amorphous Si2N2O, Ni on Si's site, mean over sites, Fermi level at the valence band's top, against fcc Ni and Si / r2SCAN (remark: the same calculation in HSE06 failed its lab check in oxides; a learned potential made the glass) / defect formation energy E_f in the +1 charge state 6.03 eV / defect formation energy E_f in the 0 charge state 5.89 eV / defect formation energy E_f in the -1 charge state 6.67 eV / defect formation energy E_f in the -2 charge state 8.60 eV
amorphous HfO2, Ti on Hf's site, mean over sites, Fermi level at the valence band's top, against ω-Ti and hcp Hf / r2SCAN (remark: the same calculation in HSE06 failed its lab check; a learned potential made the glass) / defect formation energy E_f in the +1 charge state 1.48 eV / defect formation energy E_f in the 0 charge state 1.54 eV / defect formation energy E_f in the -1 charge state 4.88 eV / defect formation energy E_f in the -2 charge state 9.18 eV
non-crystalline Si36.36O45.45N18.18, Co-for-Si substitution (Co_Si), site-mean value, Fermi energy at the valence band edge, chemical potentials set by face-centered cubic cobalt and by elemental silicon / r2SCAN (remark: the same calculation in HSE06 failed its lab check in oxides; a learned potential made the glass) / defect formation energy E_f in the +1 charge state 6.41 eV / defect formation energy E_f in the 0 charge state 6.12 eV / defect formation energy E_f in the -1 charge state 6.90 eV / defect formation energy E_f in the -2 charge state 9.79 eV
amorphous HfAl2O5, Mg on Al's site, mean over sites, Fermi level at the valence band's top, against hcp Mg and fcc Al / r2SCAN (remark: the same calculation in HSE06 failed its lab check; a learned potential made the glass) / defect formation energy E_f in the 0 charge state 3.30 eV / defect formation energy E_f in the -1 charge state 3.60 eV
non-crystalline Ta28.57O71.43, native O interstitial (O_i), averaged over sites, E_F = E_VBM, relative to O2 molecules / r2SCAN (remark: the same calculation in HSE06 failed its lab check; a learned potential made the glass) / defect formation energy E_f in the +1 charge state -0.06 eV / defect formation energy E_f in the 0 charge state 0.96 eV / defect formation energy E_f in the -1 charge state 2.45 eV / defect formation energy E_f in the -2 charge state 3.36 eV
non-crystalline Al40O60, Gd-for-Al substitution (Gd_Al), average over sites, Fermi level at the valence band maximum, relative to hcp Gd and fcc Al metals / r2SCAN (remark: the same calculation in HSE06 failed its lab check; a learned potential made the glass) / defect formation energy E_f in the +1 charge state -0.08 eV / defect formation energy E_f in the 0 charge state 0.07 eV / defect formation energy E_f in the -1 charge state 4.61 eV
non-crystalline Zn20Sn20O60, Cu at an interstitial site (Cu_i), averaged over sites, Fermi level at the valence band maximum, referenced to fcc Cu / r2SCAN (remark: the same calculation in HSE06 failed its lab check; a learned potential made the glass; only 1 of 6 sites gave a value) / defect formation energy E_f in the 0 charge state 1.56 eV / defect formation energy E_f in the -1 charge state 3.37 eV
non-crystalline Ti33.33O66.67, Li at an interstitial site (Li_i), averaged over sites, E_F = E_VBM, μ_Li from bcc Li / r2SCAN (remark: the same calculation in HSE06 failed its lab check; a learned potential made the glass) / defect formation energy E_f in the +1 charge state -4.90 eV / defect formation energy E_f in the 0 charge state -2.05 eV